{"formula": "added oxygen atom in amorphous Ti42C17N41", "case": "one simulation box, energy maximum along the lowest-barrier percolating route, surrounded by Ti at 1.88, 2.00 and 2.01 Å, before zero-point correction", "xc": "r2SCAN meta-GGA", "remark": "not checked against measurements; for H in metallic glasses such barriers are mostly above the measured ones; a learned potential made the glass", "activation energy of permeation (per atom, from triplet O2 gas) [eV]": -0.57, "activation energy of diffusion [eV]": 3.34}
{"formula": "added boron atom in amorphous Ti42Si8N50", "case": "in one cell, at the highest saddle of the easiest endless path, with nearby atoms N 1.50, N 1.52, Ti 2.13, Ti 2.13, Ti 2.27, Ti 2.34, Ti 2.47, Ti 2.65 Å away, without zero-point energy", "xc": "RPBE on rescaled r2SCAN geometries", "remark": "not checked against measurements; for H in metallic glasses such barriers are mostly above the measured ones; a learned potential made the glass", "activation energy of permeation (per atom, from α-rhombohedral B) [eV]": 2.20}
{"formula": "added fluorine atom in amorphous Ru37Ta37N26", "case": "single cell, highest saddle of the easiest percolating path, neighbours Ta 2.09, Ta 2.17, N 2.40 Å, no ZPE", "xc": "RPBE on rescaled r2SCAN geometries", "remark": "not checked against measurements; for H in metallic glasses such barriers are mostly above the measured ones; a learned potential made the glass", "activation energy of permeation (per atom, from F2 gas) [eV]": -0.95, "activation energy of diffusion [eV]": 2.57}